DFT results

The (100) surface of SrAu₂SnS₄ (I222, no. 23) (12.9 Å slab) was studied in SevenNet-l3i5 (machine-learned potential), where its γ_surf equals 0.2 J m⁻².
The (100) surface of Ba3Ge4 (Immm) (10.6 Å film) was studied in PBEsol+D3(BJ) (remark: doubtful: it includes the strain energy of another functional's geometry), where its γ_surf equals 0.8 J m⁻².
Within PET-OMAD-S (machine-learned potential), the (100) surface of Zr2AlSi2 (Immm) (5.8 Å film) is found to have a γ_surf of 1.8 J m⁻².
Within r2SCAN+SOC, the (001) surface of Ti₆AuGa₅ (Immm, no. 71) (5.9 Å slab) (remark: doubtful: it includes the strain energy of another functional's geometry) is found to have a γ_surf of 1.7 J m⁻².
Within DFT-PBEsol, the (110) surface of MgNiN (P4/mmm, no. 123) (6.6 Å slab) is found to have a γ_surf of 0.9 J m⁻².
Within r2SCAN+D3(BJ)+SOC, the (11-20) surface of HfTi3Bi2P2 (P3m1) (3.7 Å film) (remark: doubtful: it includes the strain energy of another functional's geometry) is found to have a γ_surf of 1.2 J m⁻².
The (101) surface of MgLa2N2 (I4/mmm) (10.8 Å film) was studied in MS0 (remark: doubtful: it includes the strain energy of another functional's geometry), where its γ_surf equals 1.0 J m⁻².
Within PET-OMAD-S (machine-learned potential), the (100) surface of MgPb4Se5 (C2/m) (18.3 Å film) is found to have a γ_surf of 0.4 J m⁻².
The (010) surface of Ca₃Al₂Si₂ (Immm, no. 71) (6.7 Å slab) was studied in r2SCAN+rVV10, where its γ_surf equals 1.1 J m⁻².
Within PET-OMat-S (machine-learned potential), the (0001) surface of Au3Cu3Ga (P63/m) (11.2 Å film) is found to have a γ_surf of 0.9 J m⁻².
Within PET-OMat-S (machine-learned potential), the (100) surface of YNbSi (I4/mmm, no. 139) (7.9 Å slab) is found to have a γ_surf of 1.7 J m⁻².
Within DFT-PBEsol, the (110) surface of K₂MnHgCl₆ (P-1, no. 2) (7.2 Å slab) (remark: not the ground state) is found to have a γ_surf of 0.1 J m⁻².